Computed values

[r²SCAN] RhPtAu2 (#99): first-neighbor distance r(Rh–Pt) = 2.70 Å, first-neighbor distance r(Au–Au) = 2.82 Å